Simulation summary

Crystal & Space group & System & Functional & Remark & Work function φ [eV] \\
\hline
monoclinic AgCoY4 (100) surface & C2/c & 12.2 Å thick & vdW-DF-C09 & - & 2.06 \\
tetragonal CuNiTe (001) surface & P4/nmm & 11.5 Å thick & r2SCAN meta-GGA & - & 4.27 \\
AuInSc & - & thin film exposing the (11-20) face, thickness ≈ 9 Å, Ga substituted for the outermost In & DFT (PBEsol) & - & 4.17 \\
AgNi2Si & - & thin film exposing the (110) face, thickness: approx. 8 Å, indexing: ordered cell & SOGGA & - & 4.58 \\
FeCoPt4Ni4 & P4mm & (110) surface, 5.6 Å film & HSE06 hybrid DFT & - & 4.75 \\
tetragonal Pd2Ti3 (110) surface & P4/mmm & 4.0 Å thick & DFT (PBEsol) & - & 4.07 \\
Ni2AuIn4 & - & (10-11) film, about 7 Å thick (on the ordered crystal's own axes), with Bi for the outermost In & HSE06 hybrid DFT & - & 4.21 \\
tetragonal BiCa (110) surface & P4/mmm & 7.9 Å thick & HSE06 hybrid DFT & - & 3.24 \\
Pt2Au3Ag2 & C2/m & (001) surface, 17.0 Å film & HSE06 hybrid DFT & - & 4.72 \\
hexagonal AgC2GaV4 (11-20) surface & P-6m2 & 7.2 Å thick & HSE12 & - & 3.64 \\
tetragonal Al2GaV5 (100) surface & I4/mmm & 3.7 Å thick & DFT (PBEsol) & - & 4.43 \\
cubic AlW (110) surface & Fd-3m & 8.8 Å thick & mBEEF & - & 4.80 \\
cubic CoIrSiTi (110) surface & F-43m & 8.3 Å thick & HSE06 hybrid DFT & not the ground state; doubtful: this k-mesh is coarse for a metal & 4.58 \\
tetragonal Mn4Nb5Ru (110) surface & P4/mmm & 6.5 Å thick & HISS & doubtful & 4.37 \\
monoclinic FeMnSi2 (100) surface & P2_1 & 8.9 Å thick & DFT (PBEsol) & - & 4.26 \\
orthorhombic NiPd3Zn2 (010) surface & Cmmm & 6.3 Å thick & DFT (PBEsol) & - & 4.91 \\
tetragonal Cu2HfTi3 (110) surface & P4mm & 8.4 Å thick & vdW-DF3-opt1 & - & 4.16 \\
tetragonal Pt3Zn2 (110) surface & P4/mmm & 6.0 Å thick & BEEF-vdW & - & 5.21 \\
Sc5PtIn4 & P4/mmm & (110) surface, 9.2 Å film & SG4 & - & 3.64 \\
tetragonal C5Hf4Ti (100) surface & I4/m & 14.4 Å thick & rev-vdW-DF2 & - & 4.00 \\
hexagonal CuIn6Sb2 (10-10) surface & P-62m & 20.4 Å thick & DFT-LDA & - & 4.22 \\
Ca4PdPt2 & - & thin film exposing the (0001) face, roughly 8 angstroms thick, using the ordered phase's crystallographic axes, outermost calcium atoms replaced by magnesium & HSE06 hybrid DFT & - & 3.45 \\
MnFeNi2 & R3m & (11-20) surface, 3.7 Å film & HSE06 hybrid DFT & doubtful: the result may owe much to the strain of another method's geometry & 3.54 \\
TiFe2Ga & Fm-3m & (110) surface, 8.1 Å film & r2SCAN meta-GGA & - & 4.45 \\
SrYSe2F & P4/nmm & (100) surface, 10.1 Å film & DFT (PBEsol) & - & 4.35 \\
monoclinic AlNi4Zn (100) surface & C2/m & 7.6 Å thick & DFT-LDA & - & 4.86 \\
monoclinic Co2GeSn (001) surface & P2_1/c & 13.4 Å thick & r2SCAN meta-GGA & - & 4.50 \\
CoGaPtTi & - & thin film exposing the (100) face, thickness ≈ 10 Å, Pb substituted for the outermost Ga & r2SCAN meta-GGA & - & 4.25 \\
InSb & - & (110) film, about 8 Å thick & DFT (PBEsol) & - & 4.67 \\
tetragonal Ag4Al (101) surface & I4/m & 10.2 Å thick & BLYP & - & 3.97 \\
orthorhombic CaGaIr2Y (010) surface & Imm2 & 8.6 Å thick & r2SCAN meta-GGA & - & 3.47 \\
YHfIr2 & P4/mmm & (110) surface, 9.1 Å film & r2SCAN meta-GGA & - & 3.91 \\